{"compound": "TiCu5Zn6 intermetallic", "space_group": "Immm", "method": "r2SCAN", "calculated band gap [eV]": 0.00}
{"compound": "MnH2Te2", "space_group": "C2/m", "method": "r2SCAN+rVV10", "spin polarisation of current [%]": 61}
{"compound": "SrMg2Au2Sn2", "space_group": "R-3m", "method": "r2SCAN", "volume [Å³/atom]": 23.9}
{"compound": "barium titanium ruthenium oxide (Ba10TiRu4O20)", "space_group": "Fmm2", "method": "r2SCAN", "electrons per atom (filled shells, Ba 5p)": 5.9, "band centre from the Fermi level (filled shells, Ba 5p) [eV]": -12.18, "electrons per atom (filled shells, Ti 3d)": 2.0, "band centre from the Fermi level (filled shells, Ti 3d) [eV]": -4.22, "electrons per atom (filled shells, Ru 4d)": 5.9, "band centre from the Fermi level (filled shells, Ru 4d) [eV]": -3.81}
{"compound": "RbCoOSe", "space_group": "P21", "method": "r2SCAN+rVV10", "electrons per atom (filled shells, Rb 4p)": 6.0, "band centre from the valence band top (filled shells, Rb 4p) [eV]": -11.70, "electrons per atom (filled shells, Co 3d)": 7.3, "band centre from the valence band top (filled shells, Co 3d) [eV]": -2.84, "electrons per atom (filled shells, O 2p)": 5.2, "band centre from the valence band top (filled shells, O 2p) [eV]": -4.67}
{"compound": "magnesium nickel germanide (Mg5Ni6Ge)", "space_group": "Immm", "method": "r2SCAN", "width of hyperbolic range [eV]": 0.00, "mean interband ε2 from 800 to 2500 nm": 24}
{"compound": "cadmium beryllium sulfide (Cd4BeS5)", "space_group": "I-4", "method": "r2SCAN + SOC", "r2SCAN gap with the coupling [eV]": 2.02}
{"compound": "Sc2RuCu intermetallic", "space_group": "P4/mmm", "method": "r2SCAN", "absorption of a small sphere in water (400 to 700 nm) [μm²/μm³]": 17, "absorption of a small sphere in water (700 to 1350 nm) [μm²/μm³]": 7.4}
{"compound": "Li3ScNp2Se6", "space_group": "C2/m", "method": "r2SCAN", "other spins edge below the valence band top [eV]": 1.49, "other spins edge above the conduction band bottom [eV]": 0.34}
{"compound": "half-Heusler MnNiSb", "space_group": "F-43m", "method": "r2SCAN", "electrons per atom (filled shells, Sb 5p)": 3.9, "band centre from the Fermi level (filled shells, Sb 5p) [eV]": -3.88}
{"compound": "Mg4IrPd3", "space_group": "P4/mmm", "method": "r2SCAN", "remark": "metallic, and in good metals electrons carry most of the heat", "bulk over shear modulus": 2.49, "longitudinal sound speed [km/s]": 4.66, "transverse sound speed [km/s]": 2.38, "mean sound speed [km/s]": 2.67, "Debye temperature [K]": 319, "minimum lattice thermal conductivity [W/(m K)]": 0.85}
{"compound": "Pt4Cu5Ge", "space_group": "P-1", "method": "r2SCAN", "shear modulus [GPa]": 62.0, "Young's modulus [GPa]": 169, "Poisson ratio": 0.36, "density [g/cm³]": 14.6, "hydrostatic bulk modulus [GPa]": 201, "universal anisotropy index": 0.91}
{"compound": "Sr3Pd2Ag intermetallic", "space_group": "Pnma", "method": "r2SCAN", "resistivity times mean free path along worst axis [×10⁻¹⁶ Ω m²]": 37.0}
{"compound": "C14H11N3S2", "space_group": "P-1", "method": "r2SCAN+rVV10", "hole mass (at 9° from [1−10]) [m_e]": 3.2, "hole mass (at 3° from [110]) [m_e]": 7.9}
{"compound": "Gd2CoZnAs2O2", "space_group": "P-4m2", "method": "r2SCAN", "mean electron effective mass [m_e]": 0.92}
{"compound": "PdPt3Al4", "space_group": "R3", "method": "r2SCAN", "volume [Å³/atom]": 14.5}